At the r²SCAN level, tetragonal GaMg2Ru2 (P4/mbm) shows a free-carrier plasma energy without interband screening of 3.28 eV, an unscreened plasma energy (minimum over polarisation directions) of 2.82 eV, a lowest plasmon energy ħω_pl of 14.47 eV, a localised surface plasmon Q factor (−ε1/ε2) for 633 nm light of 0.03, a solar absorptance at zero transmittance of 45 % and a luminous transmittance T_lum for a 10 nm thin film of 27 %. At the r²SCAN level, hexagonal Ag3La5 (P63/mcm) shows a free-carrier plasma energy without interband screening of 2.20 eV, an unscreened plasma energy (minimum over polarisation directions) of 1.68 eV, a lowest plasmon energy ħω_pl of 10.48 eV, a localised surface plasmon Q factor (−ε1/ε2) for 633 nm light of 0.76, a solar absorptance at zero transmittance of 33 % and a luminous transmittance T_lum for a 10 nm thin film of 33 %. At the r²SCAN level, hexagonal AuCuIrMg3Y3 (P-6) shows a free-carrier plasma energy without interband screening of 3.45 eV, an unscreened plasma energy (minimum over polarisation directions) of 2.73 eV, a lowest plasmon energy ħω_pl of 13.03 eV, a localised surface plasmon Q factor (−ε1/ε2) for 633 nm light of 0.38, a solar absorptance at zero transmittance of 36 % and a luminous transmittance T_lum for a 10 nm thin film of 28 %. At the r²SCAN level, orthorhombic Rh5RuTi6 (Immm) shows a free-carrier plasma energy without interband screening of 3.41 eV, an unscreened plasma energy (minimum over polarisation directions) of 3.28 eV, a lowest plasmon energy ħω_pl of 10.90 eV, a solar absorptance at zero transmittance of 43 %, a luminous transmittance T_lum for a 10 nm thin film of 26 % and a spectral extent of optical hyperbolicity of 0.00 eV. According to r²SCAN, SmRu2 (P63/mmc) has a free-carrier plasma energy without interband screening of 3.69 eV, a lowest plasmon energy ħω_pl of 10.37 eV, a localised surface plasmon Q factor (−ε1/ε2) for 633 nm light of 0.17, a solar absorptance at zero transmittance of 34 %, a luminous transmittance T_lum for a 10 nm thin film of 14 % and a spectral extent of optical hyperbolicity of 0.00 eV. At the r²SCAN level, alpha-Pt2Si shows a free-carrier plasma energy without interband screening of 7.42 eV, an unscreened plasma energy (minimum over polarisation directions) of 6.19 eV, a lowest plasmon energy ħω_pl of 22.34 eV, a localised surface plasmon Q factor (−ε1/ε2) for 633 nm light of 0.36, a solar absorptance at zero transmittance of 33 % and a luminous transmittance T_lum for a 10 nm thin film of 27 %. At the r²SCAN level, orthorhombic AlCa2Zn5 (Cmcm) shows a free-carrier plasma energy without interband screening of 4.22 eV, an unscreened plasma energy (minimum over polarisation directions) of 3.33 eV, a lowest plasmon energy ħω_pl of 12.07 eV, a localised surface plasmon Q factor (−ε1/ε2) for 633 nm light of 0.82, a solar absorptance at zero transmittance of 29 % and a luminous transmittance T_lum for a 10 nm thin film of 31 %. According to r²SCAN, tetragonal B2PV5 (I4/mcm) has a free-carrier plasma energy without interband screening of 2.86 eV, an unscreened plasma energy (minimum over polarisation directions) of 2.78 eV, a lowest plasmon energy ħω_pl of 22.59 eV, a solar absorptance at zero transmittance of 42 %, a luminous transmittance T_lum for a 10 nm thin film of 20 % and a spectral extent of optical hyperbolicity of 0.00 eV. At the r²SCAN level, hexagonal AsC2InTi4 (P-6m2) shows a free-carrier plasma energy without interband screening of 3.75 eV, an unscreened plasma energy (minimum over polarisation directions) of 2.57 eV, a lowest plasmon energy ħω_pl of 16.52 eV, a solar absorptance at zero transmittance of 48 %, a luminous transmittance T_lum for a 10 nm thin film of 25 % and a spectral extent of optical hyperbolicity of 0.00 eV. According to r²SCAN, monoclinic C5Ca4CuNi2 (C2/m) has a free-carrier plasma energy without interband screening of 2.34 eV, an unscreened plasma energy (minimum over polarisation directions) of 1.62 eV, a lowest plasmon energy ħω_pl of 11.69 eV, a solar absorptance at zero transmittance of 66 %, a luminous transmittance T_lum for a 10 nm thin film of 51 % and a spectral extent of optical hyperbolicity of 0.00 eV. According to r²SCAN, Mo2Zr Laves phase has a free-carrier plasma energy without interband screening of 5.08 eV, a lowest plasmon energy ħω_pl of 10.47 eV, a solar absorptance at zero transmittance of 36 %, a luminous transmittance T_lum for a 10 nm thin film of 11 % and a ⟨ε2^inter⟩ (800–2500 nm) of 39. At the r²SCAN level, tetragonal Cu3Ge4InLa2 (P-4m2) shows a free-carrier plasma energy without interband screening of 3.10 eV, an unscreened plasma energy (minimum over polarisation directions) of 1.45 eV, a lowest plasmon energy ħω_pl of 14.07 eV, a solar absorptance at zero transmittance of 43 %, a luminous transmittance T_lum for a 10 nm thin film of 20 % and a spectral extent of optical hyperbolicity of 0.00 eV. According to r²SCAN, tetragonal GaIn2Ti9 (P4/mmm) has a free-carrier plasma energy without interband screening of 2.89 eV, an unscreened plasma energy (minimum over polarisation directions) of 2.69 eV, a lowest plasmon energy ħω_pl of 14.92 eV, a localised surface plasmon Q factor (−ε1/ε2) for 633 nm light of 0.25, a solar absorptance at zero transmittance of 44 % and a luminous transmittance T_lum for a 10 nm thin film of 24 %. At the r2SCAN+rVV10 level, orthorhombic Rb2ScSe3 (Cmcm) shows a free-carrier plasma energy without interband screening of 3.02 eV, an unscreened plasma energy (minimum over polarisation directions) of 0.01 eV, a lowest plasmon energy ħω_pl of 2.46 eV, an onset of interband transitions of 2.97 eV, a width of the transparency window above the plasmon of 0.51 eV and a solar absorptance at zero transmittance of 67 %. At the r²SCAN level, HfNbB3 (Cmcm) shows a free-carrier plasma energy without interband screening of 4.17 eV, an unscreened plasma energy (minimum over polarisation directions) of 3.89 eV, a lowest plasmon energy ħω_pl of 22.45 eV, a solar absorptance at zero transmittance of 44 %, a luminous transmittance T_lum for a 10 nm thin film of 22 % and a spectral extent of optical hyperbolicity of 0.00 eV. According to r²SCAN, cubic Mn11Si5 (Pm-3m) has a free-carrier plasma energy without interband screening of 2.33 eV, a solar absorptance at zero transmittance of 50 %, a luminous transmittance T_lum for a 10 nm thin film of 28 % and a ⟨ε2^inter⟩ (800–2500 nm) of 28. According to r²SCAN, Hf4C2S (R-3m) has a free-carrier plasma energy without interband screening of 2.30 eV, an unscreened plasma energy (minimum over polarisation directions) of 1.08 eV, a lowest plasmon energy ħω_pl of 20.29 eV, a localised surface plasmon Q factor (−ε1/ε2) for 633 nm light of 0.05, a solar absorptance at zero transmittance of 50 % and a luminous transmittance T_lum for a 10 nm thin film of 35 %. At the r²SCAN level, monoclinic AgGa2Sr2 (C2/m) shows a free-carrier plasma energy without interband screening of 2.60 eV, an unscreened plasma energy (minimum over polarisation directions) of 1.87 eV, a lowest plasmon energy ħω_pl of 11.10 eV, a localised surface plasmon Q factor (−ε1/ε2) for 633 nm light of 0.30, a solar absorptance at zero transmittance of 43 % and a luminous transmittance T_lum for a 10 nm thin film of 32 %. According to r²SCAN, tetragonal Al3Pt4SnY2 (P-4m2) has a free-carrier plasma energy without interband screening of 4.00 eV, an unscreened plasma energy (minimum over polarisation directions) of 2.13 eV, a lowest plasmon energy ħω_pl of 15.63 eV, a localised surface plasmon Q factor (−ε1/ε2) for 633 nm light of 0.43, a solar absorptance at zero transmittance of 39 % and a luminous transmittance T_lum for a 10 nm thin film of 37 %. According to r²SCAN, tetragonal GaPt9Zn2 (P4/mmm) has a free-carrier plasma energy without interband screening of 5.38 eV, an unscreened plasma energy (minimum over polarisation directions) of 4.81 eV, a solar absorptance at zero transmittance of 35 %, a luminous transmittance T_lum for a 10 nm thin film of 12 %, a spectral extent of optical hyperbolicity of 0.00 eV and a ⟨ε2^inter⟩ (800–2500 nm) of 33. According to r²SCAN, tetragonal Ag3Y4 (I4/mmm) has a free-carrier plasma energy without interband screening of 3.21 eV, an unscreened plasma energy (minimum over polarisation directions) of 2.18 eV, a lowest plasmon energy ħω_pl of 11.42 eV, a solar absorptance at zero transmittance of 47 %, a luminous transmittance T_lum for a 10 nm thin film of 31 % and a spectral extent of optical hyperbolicity of 0.00 eV. According to r²SCAN, cubic AlCoIrZr (F-43m) has a free-carrier plasma energy without interband screening of 3.30 eV, a lowest plasmon energy ħω_pl of 16.40 eV, a solar absorptance at zero transmittance of 55 %, a luminous transmittance T_lum for a 10 nm thin film of 26 % and a ⟨ε2^inter⟩ (800–2500 nm) of 19. At the r²SCAN level, orthorhombic AgAu2Hf (Pmmn) shows a free-carrier plasma energy without interband screening of 4.91 eV, an unscreened plasma energy (minimum over polarisation directions) of 4.35 eV, a lowest plasmon energy ħω_pl of 11.44 eV, a localised surface plasmon Q factor (−ε1/ε2) for 633 nm light of 0.17, a solar absorptance at zero transmittance of 40 % and a luminous transmittance T_lum for a 10 nm thin film of 30 %. According to r²SCAN, triclinic Al2Ga3Zn3 (P-1) has a free-carrier plasma energy without interband screening of 9.41 eV, an unscreened plasma energy (minimum over polarisation directions) of 8.48 eV, a lowest plasmon energy ħω_pl of 14.02 eV, a localised surface plasmon Q factor (−ε1/ε2) for 633 nm light of 1.3, a solar absorptance at zero transmittance of 14 % and a luminous transmittance T_lum for a 10 nm thin film of 8 %. According to r²SCAN, MnPdGe (P-62m) has a free-carrier plasma energy without interband screening of 4.13 eV, an unscreened plasma energy (minimum over polarisation directions) of 3.77 eV, a lowest plasmon energy ħω_pl of 16.24 eV, a localised surface plasmon Q factor (−ε1/ε2) for 633 nm light of 0.03, a solar absorptance at zero transmittance of 44 % and a luminous transmittance T_lum for a 10 nm thin film of 26 %. According to r²SCAN, rhombohedral C2N2TaTi3 (R-3m) has a free-carrier plasma energy without interband screening of 6.67 eV, an unscreened plasma energy (minimum over polarisation directions) of 6.54 eV, a lowest plasmon energy ħω_pl of 17.11 eV, a localised surface plasmon Q factor (−ε1/ε2) for 633 nm light of 0.39, a solar absorptance at zero transmittance of 38 % and a luminous transmittance T_lum for a 10 nm thin film of 56 %. According to r²SCAN, tetragonal Ca2Ge2Ir (P4/mbm) has a free-carrier plasma energy without interband screening of 2.91 eV, an unscreened plasma energy (minimum over polarisation directions) of 2.38 eV, a lowest plasmon energy ħω_pl of 15.18 eV, a solar absorptance at zero transmittance of 56 %, a luminous transmittance T_lum for a 10 nm thin film of 32 % and a spectral extent of optical hyperbolicity of 0.00 eV. At the r²SCAN level, orthorhombic GeIrNb (Pnma) shows a free-carrier plasma energy without interband screening of 1.82 eV, an unscreened plasma energy (minimum over polarisation directions) of 1.54 eV, a lowest plasmon energy ħω_pl of 22.43 eV, a solar absorptance at zero transmittance of 44 %, a luminous transmittance T_lum for a 10 nm thin film of 17 % and a spectral extent of optical hyperbolicity of 0.00 eV. According to r²SCAN, orthorhombic Ag6CaPd6 (Immm) has a free-carrier plasma energy without interband screening of 4.91 eV, an unscreened plasma energy (minimum over polarisation directions) of 4.57 eV, a lowest plasmon energy ħω_pl of 7.50 eV, a localised surface plasmon Q factor (−ε1/ε2) for 633 nm light of 0.47, a solar absorptance at zero transmittance of 35 % and a luminous transmittance T_lum for a 10 nm thin film of 34 %. At the r²SCAN level, tetragonal InMg9Sn2 (P4/mmm) shows a free-carrier plasma energy without interband screening of 6.55 eV, an unscreened plasma energy (minimum over polarisation directions) of 6.23 eV, a lowest plasmon energy ħω_pl of 12.09 eV, a localised surface plasmon Q factor (−ε1/ε2) for 633 nm light of 0.60, a solar absorptance at zero transmittance of 25 % and a luminous transmittance T_lum for a 10 nm thin film of 13 %. According to r²SCAN, rhombohedral AuPtZn6 (R-3m) has a free-carrier plasma energy without interband screening of 8.64 eV, an unscreened plasma energy (minimum over polarisation directions) of 8.51 eV, a lowest plasmon energy ħω_pl of 13.18 eV, a localised surface plasmon Q factor (−ε1/ε2) for 633 nm light of 0.58, a solar absorptance at zero transmittance of 25 % and a luminous transmittance T_lum for a 10 nm thin film of 23 %. At the r²SCAN level, tetragonal AgCuZn2 (I-4m2) shows a free-carrier plasma energy without interband screening of 8.74 eV, an unscreened plasma energy (minimum over polarisation directions) of 7.20 eV, a lowest plasmon energy ħω_pl of 10.06 eV, a localised surface plasmon Q factor (−ε1/ε2) for 633 nm light of 1.2, a solar absorptance at zero transmittance of 20 % and a luminous transmittance T_lum for a 10 nm thin film of 29 %.